First-principles data

When defect complex V_O + 2 H near the heterointerface of an amorphous Al2O3 film on amorphous In3GaZn2O8 (5.2 angstroms inside the Al2O3 (amorphous) from interface 1) is calculated with HSE06 (remark: one site in one model; the passivant doesn't stay bonded at the defect), the spin-only total magnetic moment of the supercell, charge state +4 is 0.00 Bohr magnetons.
We ran r2SCAN-D4//ωB97X-D3(BJ) on the gas-phase protolysis MoO2F2 + HCl → MoO2ClF + HF (remark: the same calculation in ωB97M-V missed its lab check on transition metals' reaction enthalpies) and found that its enthalpy change of the reaction at 298 K is 4.3 kJ mol⁻¹.
When O interstitial in 3:1:1 (In:Ga:Zn) amorphous In-Ga-Zn oxide (site where the defect of charge 0 relaxes into a peroxide species, one O with Zn and Ga neighbors at 1.97 and 2.04 Å, its partner with In neighbors at 2.09 and 2.19 Å) is calculated with HISS (remark: a learned potential made the glass; not checked against measurements, and a related check on crystals missed; a single hole may be bound too weakly; one site in one model), the (0/-) CTL below the CBM is -0.07 eV, the (-/2-) CTL below the CBM is 1.54 eV, the acceptor ionization energy (0/-) is 3.14 eV and the (-/2-) CTL above the VBM is 1.53 eV.
We ran detailed balance with unit sticking on optB88-vdW//rev-vdW-DF2 on SiI2(CH3)2 adsorbed on Mo(110) (remark: the same calculation in rev-vdW-DF2 missed its lab check on binding energies; some starts fell apart, so it may be short-lived) and found that its log10(kd/s⁻¹) for desorption at 200 °C is 1.1, its log10(kd/s⁻¹) for desorption at 300 °C is 3.7 and its log10(kd/s⁻¹) for desorption at 400 °C is 5.5.